Simulation summary

compound; space group; system; method; remark; result
FePdNi2; R3m; -3% uniaxial strain along [0001]; AM05; -; "electronic density of states near the Fermi level (within about 0.2 eV) 1.279 states/eV per atom; ⟨v_F⟩ 2.468 10⁵ m/s; spin polarisation in the vicinity of the Fermi level -72.04 %; maximum spin magnetic moment on a single atom 2.773 μB"
Hf2Ir3Pt3B2; P4mm; -; GGA-PBEsol; -; electronic density of states near the Fermi level (within about 0.2 eV) 0.392 states/eV per atom
LiLaZn4Ge4; P4mm; +3% uniaxial strain along [110]; TPSS; -; electronic density of states near the Fermi level (within about 0.2 eV) 0.192 states/eV per atom
ZrW2MoN4; P2/m; +1.6% [100] uniaxial strain, lateral dimensions fixed; GGA-PBE; doubtful: the k-mesh, or the interpolation on it, may be too coarse; electronic density of states near the Fermi level (within about 0.2 eV) 0.426 states/eV per atom
hexagonal nickel monotelluride; -; [0001] axis strained uniaxially by -1%; GGA-PBEsol; -; "electronic density of states near the Fermi level (within about 0.2 eV) 0.599 states/eV per atom; strain energy per atom 0.755 meV atom⁻¹; uniaxial stress (+ tensile, − compressive) -1.309 GPa"
Ba2CaReS6; I4/m; [001] axis strained uniaxially by -2%; rev-vdW-DF2; -; electronic density of states near the Fermi level (within about 0.2 eV) 0.487 states/eV per atom
LaB6 (lanthanum hexaboride); Pm-3m; -; MS2; -; electronic density of states near the Fermi level (within about 0.2 eV) 0.126 states/eV per atom
Ag2PbSnS4; C2/m; cell parameters taken from Ag2PbGeS4; GGA-PBE; -; electronic density of states near the Fermi level (within about 0.2 eV) 0.216 states/eV per atom
YTiO3; Pm-3m; -; LDA; -; "electronic density of states near the Fermi level (within about 0.2 eV) 0.343 states/eV per atom; modulus of rigidity (Hill average) 72.54 GPa; Young's modulus (Voigt–Reuss–Hill average) 196.6 GPa; C11 421.0 GPa; C12 128.0 GPa; C44 43.42 GPa"
NbWS3Se; P3m1; +1.2% biaxial strain in the (0001) plane; PBE+D3(BJ); doubtful: the average over energy may be far from the value at the Fermi level itself, and can even change the other way; electronic density of states near the Fermi level (within about 0.2 eV) 0.459 states/eV per atom
ZrPdSe4; P2/m; +2.4% [001] uniaxial strain, lateral dimensions fixed; r²SCAN+rVV10; -; electronic density of states near the Fermi level (within about 0.2 eV) 0.192 states/eV per atom
PbSrNb2O6; P4/mmm; +2.4% biaxial strain in the (001) plane; WC; -; electronic density of states near the Fermi level (within about 0.2 eV) 0.321 states/eV per atom